hexagonal Ni2P (#189) was studied in r²SCAN, where its density equals 7.54 g/cm³, its energy above competing phases equals 33 meV/atom, its cohesive energy equals 4.72 eV/atom and its states at Fermi level equals 0.64 per eV per atom. When it is measured, the density is 7.33 g/cm³ (hexagonal).
MgZnTe2 (I-42d) was studied in HSE, where its calculated least direct gap equals 2.79 eV.
Within r²SCAN, of the electrons alone, at long wavelengths, tetragonal CaRe2O8 (#126) is found to have a refractive index of 1.621 and a birefringence of 0.026.
Within r²SCAN, of the electrons alone, at long wavelengths, monoclinic Ca2PdTiO6 (#11) is found to have a refractive index of 2.851 and a birefringence of 0.217.
rhombohedral CsSc(CO3)2 (#166) was studied in HSE06, of the electrons alone, at long wavelengths, where its birefringence equals 0.192 and its refractive index equals 1.622.
tetragonal AlAsO4 (#82) was studied in a calculation of effective masses (r²SCAN on HSE06's structure, without spin-orbit coupling), where its hole mass in the lightest direction equals 8.75 mₑ, its hole mass in the heaviest direction equals 11.4 mₑ, its holes' distance to the next band at their edge equals 0.00 eV, its electrons' least distance to the next band, among the states near their edge equals 3.89 eV and its holes' least distance to the next band, among the states near their edge equals 0.00 eV.
Within r²SCAN, rhombohedral KSnF3 (#161) (remark: without LO-TO splitting) is found to have a top optical phonon of 467 cm⁻¹.
triclinic Ta2NbN3S3 (#2) was studied in r²SCAN, where its volume equals 18.0 Å³ per atom.
tetragonal CdSiP2 (#122) was studied in r²SCAN+rVV10, where its hole mass in the heaviest direction equals 0.55 mₑ, its holes' distance to the next band at their edge equals 0.28 eV, its electrons' least distance to the next band, among the states near their edge equals 0.67 eV, its holes' least distance to the next band, among the states near their edge equals 0.21 eV, its distance from the electrons' edge to the other spin's equals 0.00 eV and its distance from the holes' edge to the other spin's equals 0.00 eV. As measured, it has a hole mass of 0.7 m_e (chalcopyrite).
Within G₀W₀@r²SCAN (with r²SCAN's spin-orbit coupling added), LiYSe2 (R-3m) is found to have a calculated least direct gap by G0W0 with spin-orbit coupling of 4.16 eV and a calculated excess of the least direct gap over the band gap by G0W0 with spin-orbit coupling of 1.27 eV.
scheelite ZrGeO4 was studied in HSE, where its calculated band gap equals 5.78 eV.
orthorhombic SnICl (#31) was studied in r²SCAN+rVV10, where its static permittivity equals 36.1.
Within r²SCAN+rVV10, trigonal ordered Mg3.5Hg0.5Ta2O9 (#143) is found to have a net moment of 0.00 μB per atom.
Within r²SCAN, GeP2 (Pmc21) is found to have a volume of 23.5 Å³ per atom.
orthorhombic MgZnNBr (#51) was studied in r²SCAN, where its net moment equals 0.00 μB per atom.
Within r²SCAN, static, by perturbation theory, monoclinic CsAsF4 (#9) is found to have a powder-averaged static d of 1.08 pm/V and a largest static d for like polarisations of 1.66 pm/V.
hexagonal Sc3Ru3GeAs2 (#189) was studied in r²SCAN, where its net moment equals 0.00 μB per atom.
Within r²SCAN, In4Ge3Se5I2 (P3m1) (element: Ge) is found to have a mean screening shift of Ge 3d5/2 of 0.29 eV.
rhombohedral CaSiF6 (#148) was studied in HSE, where its calculated least direct gap equals 10.19 eV.
orthorhombic CsNaPtP2 (#63) was studied in r²SCAN, of the electrons alone, at long wavelengths, where its birefringence equals 1.508 and its refractive index equals 3.068.
Within r²SCAN, tetragonal LaOsPO (#129) is found to have a net moment of 0.00 μB per atom.
rhombohedral CuNiCr2O6 (#146) was studied in r²SCAN+U, where its net moment equals 0.10 μB per atom.
Within the Wannier-Mott model (on r²SCAN's masses and permittivity), ilmenite-type MgGeO3 (#148) is found to have a binding energy of the exciton by the Wannier-Mott model of 0.344 eV and a radius of the exciton by the Wannier-Mott model of 6.2 Å.
Within r²SCAN, ZrHSe (R-3m) is found to have a volume of 17.5 Å³ per atom.